Computed values

Formula	Theory	Remark	Barrier to splitting gaseous H2 by a learned potential, which relaxed the structures [eV]
beta-MoB (010) surface	PET-MAD, on structures that it relaxed and DFT didn't	on (010), with the saddle 0.13 eV below the gas	0.00